First-principles data

Formula & Symmetry & Method & ΔE$_{f}$ [eV/atom] \\
\hline
CdAuSn & F-43m & revTPSS & -0.16 \\